First-principles data

trigonal ZrSiC2 (P3m1), P3m1 atomic arrangement with 38% mixed pairs | MACE-MPA-0 (machine-learned potential) | formation energy: 0.04 eV/atom
cubic MnTiCa2O6 (Fm-3m) | r2SCAN (remark: not the ground state; doubtful: it includes the strain energy of another functional's geometry) | formation energy: -3.01 eV/atom